Calculated properties

GeSiW (C2/m), (001)-oriented surface, 12.1 Å film | PBEsol | surface energy 1.59 J/m²
half-Heusler ZrNiSn (F-43m), (110) surface, 10.7 Å film | LAK | work function 4.05 eV